{"compound": "zincblende cadmium(II) sulfide", "space_group": "F-43m", "system": "interstitial Si (Siᵢ)", "method": "r2SCAN", "distance from the Si atom to its nearest neighbour, S (charge 0) [Å]": 2.05}
{"compound": "3R-molybdenum(IV) sulfide", "space_group": "R3m", "system": "Si atom occupying a Mo lattice site (Si_{Mo})", "method": "r2SCAN+rVV10", "distance from the Si atom to its nearest neighbour, S (charge 0) [Å]": 2.21, "displacement of the Si atom from the lattice site (charge 0) [Å]": 0.48}
{"compound": "2H-tungsten disulphide", "system": "Si atom occupying a W lattice site (Si_{W})", "method": "HSE06", "distance from the Si atom to its nearest neighbour, S (charge 0) [Å]": 2.20, "displacement of the Si atom from the lattice site (charge 0) [Å]": 0.54, "distance from the Si atom to its nearest neighbour, S (charge -1) [Å]": 2.30, "displacement of the Si atom from the lattice site (charge -1) [Å]": 0.04, "distance from the Si atom to its nearest neighbour, S (charge -2) [Å]": 2.30, "displacement of the Si atom from the lattice site (charge -2) [Å]": 0.02}
{"compound": "1T-hafnium disulphide", "system": "interstitial Si (Siᵢ)", "method": "DD-RSH-CAM", "remark": "the guest may have taken a host atom's site; this charge state isn't settled", "distance from the Si atom to its nearest neighbour, S (charge +4) [Å]": 2.13, "distance from the Si atom to its nearest neighbour, S (charge +2) [Å]": 2.22}